DFT results

| Crystal | Symmetry | System | Theory | Remark | Result | experiment |
|---|---|---|---|---|---|---|
| Ga3As2Sb | P3m1 | - | PET-MAD-S 1.6 (machine-learned potential) | - | lowest optical phonon at the zone centre (negative if imaginary) 50.69 cm⁻¹ | - |
| CaCo2Se4 | Fd-3m | - | PBEsol | - | computed smallest direct gap 0.649 eV | - |
| tetragonal InBN2 | P-4m2 | uniaxial strain ε = +1% along [110] | LDA | - | lowest optical phonon at the zone centre (negative if imaginary) 253.1 cm⁻¹ | - |
| BiSbSe3 | - | sheet | rev-vdW-DF2 | doubtful | ionization energy 5.99 eV | - |
| Mg3Cd3Zn2S8 | C2/m | - | MACE-MPA-0+D3(BJ) (machine-learned potential) | - | energy of formation -0.97 eV/atom | - |
| monoclinic FeNiSi2 | P21 | ε_biax = -4.5% in the (001) plane | PBE | - | lattice constant a 4.254 Å; lattice constant b 4.274 Å; lattice constant c 4.663 Å; density 6.689 g/cm³; mean distance to the nearest neighbour 2.254 Å; shortest distance from Fe to its first shell of neighbours 2.239 Å | - |
| Ti5Nb2NiSi8 | Pm | - | r²SCAN | - | density of states within about 0.4 eV of the Fermi level 0.450 states/eV per atom | - |
| orthorhombic SrHfRu2Ge2 | Pmn21 | uniaxial strain ε = -1% along [010] | PBEsol | - | density of states within about 0.4 eV of the Fermi level 0.598 states/eV per atom | - |
| GeBi2SeTe3 | - | 2D sheet | PBE | doubtful | ionization energy 5.87 eV | - |
| monoclinic CdPTe3 | C2/m | uniaxial strain ε = -0.75% along [100] | PET-OMAD-S+D3(BJ) (machine-learned potential) | - | volume 27.3 Å³/atom | - |
| orthorhombic ordered W0.5Mo0.5N | Pmm2 | ε = +2% along [100], all other strain components zero | PBEsol | - | computed band gap 0.00 eV | - |
| 8H-SiC | - | biaxially strained by +1.5% in the (0001) plane, cell otherwise fixed | HSE06@PBE | - | computed band gap 2.66 eV | unstrained SiC (8H, P63mc): band gap 2.86 eV (indirect, exciton gap) |